First-principles data

HSE06 run on full-Heusler Co2FeSi, uniaxial strain ∥ [001]: -2.4% finished: volume = 11.0 Å³ per atom